DFT results

[DFT-PBEsol] CaO₆PbTi₂ [Pmm2] (remark: doubtful): hole effective mass (harmonic mean over directions) = 1.387 m_0
[optB86b-vdW] CoMnSe₂Zr₂ [R3m]: calculated band gap = 0.0 eV